cubic SrZrO3 (Pm-3m) / HSEsol / calculated Eg: 4.79 eV
Cs2LiInBr6 (P4/mmm), P4/mmm ordering, 33% unlike pairs / HSE06@PBE / calculated Eg: 1.25 eV
ordered AlP0.25As0.75 (Pmm2), biaxially strained by +3% in the (001) plane / PBE / calculated Eg: 1.16 eV
HfTa2NbSi4 (Pmm2) / rev-vdW-DF2 / calculated Eg: 0.00 eV